Simulation summary

(0001)-oriented β-Si₃N₄ capped with F and NH at respective areal densities of 6.0 and 6.0 per nm², etch step (*N)2SiF2 + HCl(g) → (*N)SiClF2 + *NH (HCl breaking the Si-N back bond; once the site has reacted with 1 HF; the site also has a dative bond to *NH2), computational cell spanning 1.50 nm² in the surface plane by HSE06-D3(BJ)//r2SCAN+rVV10 with a CCSD(T) cluster correction (remark: not checked against measurements; other bonds change too) → energy of reaction (infinitely separated reactants to product) -0.92 eV